formula & case & method & remark & result \\
\hline
XeF$_2$ adsorbed on OH/H$_2$O-terminated GaN(0001), 3 OH and 1 H$_2$O per 4 top Ga atoms & molecularly adsorbed at 0.95 per nm² & RPBE-D3//r2SCAN+rVV10 & not checked against measurements; the slab has an unscreened polarization field; the surface is metastable, as it has a lower form; at best metastable, as a reacted form is lower in r2SCAN+rVV10 & ΔE$_{ads}$ (negative means binding) -0.30 eV \\
Al(C$_2$H$_5$)$_2$(iPr-amd) adsorbed on Al-terminated Ni$_2$Al$_3$(10$\bar{1}$1) & iPr-amd: N,N'-diisopropylacetamidinate & RPBE//rev-vdW-DF2 & the same calculation in rev-vdW-DF2 missed its lab check; some starts fell apart, so it may be short-lived & binding energy to the surface (negative if bound) 0.73 eV; E$_f$ (vs. Al(s), CH$_4$(g), NH$_3$(g), H$_2$(g)) 11.30 eV \\
CH$_3$CH$_2$CH$_3$* on Al-terminated D0₂₃ (tI16) ZrAl$_3$(110) & - & RPBE//rev-vdW-DF2 & the same calculation in rev-vdW-DF2 missed its lab check & binding energy to the surface (negative if bound) 0.12 eV; E$_f$ (vs. CH$_4$(g), H$_2$(g)) 1.72 eV \\
CH$_3$CH$_2$I on Cl/Mo(110) at an Cl precoverage of 8.9 atoms/nm² & cell cross-section 1.12 nm^2 & rev-vdW-DF2 & this method missed its lab check on clean surfaces & binding energy to the surface (negative if bound) -0.32 eV \\
Ti(OMe)4 adsorbed on bare monoclinic ZrO2(-111) & molecularly adsorbed at 0.75 per nm² & rev-vdW-DF2//r2SCAN+rVV10 & not checked against measurements; counts from the monomer, though the vapour can be largely dimers & ΔE$_{ads}$ (negative means binding) -3.19 eV \\
Cu(hfac)(vtms) adsorbed on Al-terminated θ-CuAl2(001) precovered with 5.5 C2H5 per nm² & 1.83 nm² cell, hfac: hexafluoroacetylacetonate, vtms: vinyltrimethylsilane, SiC5H12 & optB88-vdW//rev-vdW-DF2 & the same calculation in rev-vdW-DF2 missed its lab check on clean surfaces; the surface itself rearranges; it may split as it lands & binding energy to the surface (negative if bound) -1.22 eV \\
C2H2 adsorbed on Al-terminated NiAl(100) & - & RPBE//rev-vdW-DF2 & the same calculation in rev-vdW-DF2 missed its lab check & binding energy to the surface (negative if bound) -2.53 eV; E$_f$ (vs. CH$_4$(g), H$_2$(g)) 2.00 eV \\
SiH3(NMe2) adsorbed on GaAs(100)-(2×2), ending in As dimers with one H each & molecularly adsorbed at 0.78 per nm² & rev-vdW-DF2//r2SCAN+rVV10 & not checked against measurements & ΔE$_{ads}$ (negative means binding) -0.41 eV \\
MoCl$_5$ adsorbed on the fluorinated wurtzite ZnO(10$\bar{1}$0) surface with a surface F density of 11.9 nm⁻² & molecularly adsorbed at 0.75 per nm² & rev-vdW-DF2//r2SCAN+rVV10 & not checked against measurements; partly dissociated, with a bond stretched by over 18%; the surface is metastable, as it has a lower form; at best metastable, as a reacted form is lower in r2SCAN+rVV10; a bond of the surface opens & ΔE$_{ads}$ (negative means binding) -1.63 eV \\
HCN adsorbate on the Al/Ru-terminated RuAl(110) facet & - & r2SCAN+rVV10//rev-vdW-DF2 & the same calculation in rev-vdW-DF2 missed its lab check; the slab's lower magnetic state isn't used & binding energy to the surface (negative if bound) -2.58 eV; energy of formation from CH$_4$(g), NH$_3$(g) and H$_2$(g) 1.00 eV \\
O$_3$ on alpha-Al$_2$O$_3$(0001) bearing 5.1 singly coordinated OH and 5.1 bridging OH per nm² & molecularly adsorbed at 0.73 per nm² & RPBE-D3//r2SCAN+rVV10 & not checked against measurements; a bond of the surface opens & ΔE$_{ads}$ (negative means binding) -0.13 eV \\
TiCpCl3 adsorbed on Si-terminated C54-TiSi2(111) precovered with 3.3 (Cp) per nm² & 1.82 nm² cell & optB88-vdW//rev-vdW-DF2 & the same calculation in rev-vdW-DF2 missed its lab check on clean surfaces & binding energy to the surface (negative if bound) -0.85 eV \\
O2 adsorbed on α-quartz SiO2(10-10) with 7.6 vicinal silanols per nm² & coverage 0.76 per nm², intact & ωB97M-V//r2SCAN+rVV10 & the same calculation in r2SCAN+rVV10 missed its lab check & ΔE$_{ads}$ (negative means binding) -0.13 eV \\
Si$_3$H$_8$ adsorbed on Ni/Si-terminated NiSi(111) precovered with 1.9 Me-amd per nm² & 1.54 nm² cell, Me-amd: N,N'-dimethylacetamidinate & r2SCAN+rVV10//rev-vdW-DF2 & the same calculation in rev-vdW-DF2 missed its lab check on clean surfaces; the layer rearranges into a higher form than its reference, and a lower one may exist; an adsorbed state may be short-lived; it may split as it lands; the search may have missed a lower arrangement of the layer & binding energy to the surface (negative if bound) -0.34 eV \\
methanol/Ag(111) adsorption system with a clean substrate surface & molecularly adsorbed at 0.87 per nm² & RPBE & the same calculation in r2SCAN+rVV10 missed its lab check & ΔE$_{ads}$ (negative means binding) -0.03 eV \\
RhCl3 adsorbed on the mixed aluminum/rhodium-terminated (110) face of RhAl already covered with 7.9 CH3 species per square nanometer & in-plane cell area 1.01 nm² & rev-vdW-DF2 & this method missed its lab check on clean surfaces; an adsorbed state may be short-lived & binding energy to the surface (negative if bound) -2.00 eV \\
SiCl$_4$ on the Si-terminated CoSi$_2$(111) surface with a precoverage of 3.4 EtCp per nm² & cell cross-section 1.49 nm^2 & rev-vdW-DF2 & this method missed its lab check on clean surfaces; the layer has a lower arrangement that the search missed & binding energy to the surface (negative if bound) -0.37 eV \\
Si(OEt)4 adsorbed on aminated monoclinic HfO2(001), with 3.8 bridging NH2 and 3.8 bridging OH per nm² & molecularly adsorbed at 0.95 per nm² & ωB97M-V//r2SCAN+rVV10 & not checked against measurements; the surface is metastable, as it has a lower form & ΔE$_{ads}$ (negative means binding) -1.63 eV \\
atomic N adsorbed on bare tetragonal SrTiO3(001), SrO-ended & coverage of 0.83 × 10¹⁴ cm⁻² & r2SCAN+rVV10 & not checked against measurements; the real surface's reconstruction is left out; a bond of the surface opens & ΔE$_{ads}$ (negative means binding) -2.21 eV; ΔE$_{ads}$ relative to ½ N$_2$(g) 2.59 eV \\
O2 adsorbed on Ru(10-15) precovered with 2.4 Me-amd per nm² & 1.69 nm² cell, Me-amd: N,N'-dimethylacetamidinate & rev-vdW-DF2 & this method missed its lab check on clean surfaces; an adsorbed state may be short-lived; it may split as it lands & binding energy to the surface (negative if bound) -2.46 eV \\
NbI$_5$ on Si-precovered (13.7 nm⁻²), Si-terminated NbSi$_2$(10$\bar{1}$2) & cell cross-section 1.53 nm^2 & rev-vdW-DF2 & this method missed its lab check on clean surfaces; the surface itself rearranges; the layer has a lower arrangement that the search missed & binding energy to the surface (negative if bound) -2.71 eV \\
fluorine adatom on Si-terminated Mo$_3$Si(110) bearing 17.7 preadsorbed Si atoms per square nanometre & cell cross-section 1.35 nm^2 & RPBE//rev-vdW-DF2 & the same calculation in rev-vdW-DF2 missed its lab check on clean surfaces; the search may have missed a lower arrangement of the layer & binding energy to the surface (negative if bound) -5.04 eV; change in adsorbate binding energy from the clean surface (positive = weakened, negative = strengthened) -0.35 eV \\
SiHCl$_3$ on the Co/Si-terminated CoSi(100) surface at an initial Si adatom coverage of 13.7 nm⁻² & cell cross-section 1.17 nm^2 & rev-vdW-DF2 & this method missed its lab check on clean surfaces & binding energy to the surface (negative if bound) -0.44 eV \\
SiH4 adsorbed on Si-terminated tetragonal MoSi2(112) precovered with 3.6 (Cp) per nm² & cell cross-section 1.65 nm^2 & optB88-vdW//rev-vdW-DF2 & the same calculation in rev-vdW-DF2 missed its lab check on clean surfaces; the search may have missed a lower arrangement of the layer & binding energy to the surface (negative if bound) -0.30 eV \\
CH3 adsorbed on Si-terminated IrSi(011) (axes b < a < c) precovered with 8.9 CH3 per nm² & cell cross-section 1.57 nm^2 & r2SCAN+rVV10//rev-vdW-DF2 & the same calculation in rev-vdW-DF2 missed its lab check on clean surfaces; the layer has a lower arrangement that the search missed & binding energy to the surface (negative if bound) -1.42 eV; change in adsorbate binding energy from the clean surface (positive = weakened, negative = strengthened) 1.29 eV \\
iPrOH adsorbed on fluorinated bixbyite In2O3(111), with 3.4 bridging F per nm² & molecularly adsorbed at 0.56 per nm² & RPBE-D3//r2SCAN+rVV10 & not checked against measurements & ΔE$_{ads}$ (negative means binding) -1.13 eV \\
AlCl3 adsorbed on Al-terminated γ-TiAl(110) precovered with 17.5 Al per nm² & cell cross-section 1.37 nm^2 & rev-vdW-DF2 & this method missed its lab check on clean surfaces & binding energy to the surface (negative if bound) -1.50 eV; change in adsorbate binding energy from the clean surface (positive = weakened, negative = strengthened) 0.51 eV \\
SiHI3 adsorbed on Ni-terminated δ-Ni2Si(100) (axes b < a < c) precovered with 2.9 PF3 per nm² & 1.05 nm² cell & rev-vdW-DF2 & this method missed its lab check on clean surfaces; the layer rearranges into a higher form than its reference, and a lower one may exist; an adsorbate has partly split; an adsorbed state may be short-lived & binding energy to the surface (negative if bound) -2.34 eV \\
CH$_3$C(O)CHCCH$_2$ adsorbed on Si-terminated PtSi(011) (b < a < c) precovered with 15.8 Si nm⁻² & cell cross-section 1.58 nm^2 & optB88-vdW//rev-vdW-DF2 & the same calculation in rev-vdW-DF2 missed its lab check on clean surfaces; the surface itself rearranges; the search may have missed a lower arrangement of the layer & binding energy to the surface (negative if bound) -3.22 eV; change in adsorbate binding energy from the clean surface (positive = weakened, negative = strengthened) 0.12 eV \\
CH$_3$F adsorbed on the Rh (100) facet & - & optB88-vdW//rev-vdW-DF2 & the same calculation in rev-vdW-DF2 missed its lab check & binding energy to the surface (negative if bound) -0.30 eV; energy of formation from CH$_4$(g), HF(g) and H$_2$(g) 0.77 eV \\
Si$_3$H$_8$ on CH$_2$CHCH$_2$-covered, Si-terminated NiSi$_2$(111) (CH$_2$CHCH$_2$ coverage 5.2 nm⁻²) & cell cross-section 1.15 nm^2 & r2SCAN+rVV10//rev-vdW-DF2 & the same calculation in rev-vdW-DF2 missed its lab check on clean surfaces; the surface itself rearranges; the layer has a lower arrangement that the search missed; the search may have missed a lower arrangement of the layer & binding energy to the surface (negative if bound) -0.50 eV; change in adsorbate binding energy from the clean surface (positive = weakened, negative = strengthened) 0.02 eV \\
clean beta-phase Si$_3$N$_4$(0001) substrate after BF$_3$ adsorption & molecularly adsorbed at 0.67 per nm² & rev-vdW-DF2//r2SCAN+rVV10 & not checked against measurements; the surface is metastable, as it has a lower form; at best metastable, as a reacted form is lower in r2SCAN+rVV10 & ΔE$_{ads}$ (negative means binding) -0.33 eV \\